When undoped Y2O3 (Ia-3) is measured, the band gap is 5.6 eV (approximate value). At the HSE06@PBE level, a neutral Li interstitial in yttrium oxide [R$\bar{3}$c] (supercell of 30 atoms) shows a theoretical widest DOS gap near the Fermi level E$_{F}$ of 4.748 eV, a theoretical energy of the lowest unoccupied state relative to the highest occupied state of 1.063 eV, a net spin magnetization integrated over the cell of 1 Bohr magnetons and a maximum spin magnetic moment on a single atom of 0.117 Bohr magnetons. At the PBE0@PBE level, a N atom occupying an O lattice site (4-fold site) in SnSiO$_{4}$ [Cmmm] (dopant: N, 25%) shows a theoretical widest DOS gap near the Fermi level E$_{F}$ of 3.495 eV, a theoretical energy of the lowest unoccupied state relative to the highest occupied state of 3.495 eV, a net spin magnetization integrated over the cell of 1 Bohr magnetons and a maximum spin magnetic moment on a single atom of 0.313 Bohr magnetons. At the GGA-PBEsol level, Mg$_{2}$CdZn$_{2}$O$_{5}$ [Cm] (remark: doubtful: it relaxed to a cell whose proportions differ from the given one's by over 8%) shows a theoretical widest DOS gap near the Fermi level E$_{F}$ of 0.610 eV and a theoretical energy of the lowest unoccupied state relative to the highest occupied state of 0.610 eV. According to HSE06@PBE, WMoS$_{3}$Se [P3m1] has a theoretical widest DOS gap near the Fermi level E$_{F}$ of 1.265 eV and a theoretical energy of the lowest unoccupied state relative to the highest occupied state of 1.265 eV. At the PBE+D3(BJ) level, a neutral vacant Al site in Ga$_{3}$AlPAs$_{3}$ [Pm] (supercell of 32 atoms) (remark: doubtful: the moment doesn't fit the electron count, so bands are partly filled on this k-mesh) shows a theoretical widest DOS gap near the Fermi level E$_{F}$ of 0.753 eV and a theoretical energy of the lowest unoccupied state relative to the highest occupied state of 0.000 eV. Experimentally, ZrO2 (phase not stated) has a band gap of 5.8 eV (gate oxide). At the HSE06@PBE level, a neutral O vacancy (4-fold site) in ZrO2 [Pca21] (24-atom cell) shows a theoretical widest DOS gap near the Fermi level E$_{F}$ of 3.293 eV and a theoretical energy of the lowest unoccupied state relative to the highest occupied state of 1.964 eV. At the GGA-PBE level, GeSiS$_{2}$Se$_{2}$ [P1] shows a theoretical widest DOS gap near the Fermi level E$_{F}$ of 1.712 eV and a theoretical energy of the lowest unoccupied state relative to the highest occupied state of 1.712 eV. At the HSE06@PBE level, a neutral H interstitial in Sr$_{2}$Zr$_{7}$O$_{16}$ [R$\bar{3}$] (supercell of 25 atoms) shows a theoretical widest DOS gap near the Fermi level E$_{F}$ of 4.202 eV, a theoretical energy of the lowest unoccupied state relative to the highest occupied state of 1.010 eV, a net spin magnetization integrated over the cell of 1 Bohr magnetons and a maximum spin magnetic moment on a single atom of 0.105 Bohr magnetons. According to PBE+D3, a neutral vacant Ca site in cesium calcium bromide [P6$_{3}$/mmc] (supercell of 30 atoms) (remark: doubtful: the cell's symmetry or starting geometry may have kept it from a lower structure) has a theoretical widest DOS gap near the Fermi level E$_{F}$ of 4.183 eV and a theoretical energy of the lowest unoccupied state relative to the highest occupied state of 0.000 eV. According to PBE0@PBE, WMo$_{3}$Se$_{4}$Te$_{4}$ [Imm2] has a theoretical widest DOS gap near the Fermi level E$_{F}$ of 1.768 eV and a theoretical energy of the lowest unoccupied state relative to the highest occupied state of 1.768 eV. At the PBE+D3(BJ) level, a neutral P-on-Ga antisite defect (site 2 of 2) in Ga$_{2}$Al$_{2}$BP$_{5}$ [Cm] (supercell of 30 atoms) shows a theoretical widest DOS gap near the Fermi level E$_{F}$ of 0.679 eV and a theoretical energy of the lowest unoccupied state relative to the highest occupied state of 0.000 eV. At the LDA level, a neutral Al-on-Ga antisite defect (site 2 of 2) in AlGaN$_{2}$ [P3m1] (supercell of 32 atoms) shows a theoretical widest DOS gap near the Fermi level E$_{F}$ of 2.914 eV and a theoretical energy of the lowest unoccupied state relative to the highest occupied state of 2.914 eV. At the HSE06 level, an Ag atom occupying a Si lattice site in titanium orthosilicate [P321] (site fraction 1/6) shows a theoretical widest DOS gap near the Fermi level E$_{F}$ of 3.240 eV, a theoretical energy of the lowest unoccupied state relative to the highest occupied state of 1.835 eV, a net spin magnetization integrated over the cell of 3 Bohr magnetons and a maximum spin magnetic moment on a single atom of 0.817 Bohr magnetons. According to HSEsol, Mg3ZnS4 [P-6m2] has a theoretical widest DOS gap near the Fermi level E$_{F}$ of 2.698 eV and a theoretical energy of the lowest unoccupied state relative to the highest occupied state of 2.698 eV. Experiment gives undoped MgO (Fm-3m) a band gap of 7.83 eV. According to GGA-PBEsol, a Cu atom occupying a Mg lattice site in magnesium oxide (site fraction 1/27) has a theoretical widest DOS gap near the Fermi level E$_{F}$ of 3.000 eV and a theoretical energy of the lowest unoccupied state relative to the highest occupied state of 0.000 eV. According to HSE06@PBE, a Zn atom occupying a Mg lattice site (4-fold site) in Mg$_{2}$Sn$_{3}$O$_{8}$ [P6$_{3}$mc] (site fraction 1/4) has a theoretical widest DOS gap near the Fermi level E$_{F}$ of 3.772 eV and a theoretical energy of the lowest unoccupied state relative to the highest occupied state of 3.772 eV.